{"compound": "Na2Si2Se5", "space_group": "Cmcm", "method": "r2SCAN+rVV10", "effective mass of holes in the c direction [m₀]": 0.59, "m*h,a [m₀]": 2.4, "hole mass along the b-axis [m₀]": 3.5}